{"compound": "TiSSe", "space_group": "I212121", "system": "+2% uniaxial strain along [010]", "method": "WC", "direction-averaged hole mass mh (harmonic mean) [m_0]": 0.783}
{"compound": "NaBaTiBiO6", "space_group": "F-43m, #216", "method": "BLYP", "remark": "doubtful", "direction-averaged hole mass mh (harmonic mean) [m_0]": 1.377}
{"compound": "Ba2AlGaSn2H2", "space_group": "P3m1, #156", "system": "+2.25% uniaxial deformation along [0001], cell otherwise fixed", "method": "DFT (r2SCAN)", "direction-averaged hole mass mh (harmonic mean) [m_0]": 0.114, "elastic strain energy [meV atom⁻¹]": 1.877, "stress along the uniaxial loading direction (positive for tension) [GPa]": 1.220}
{"compound": "K2InYI6", "space_group": "R3, #146", "method": "DFT (PBEsol)", "direction-averaged hole mass mh (harmonic mean) [m_0]": 0.952}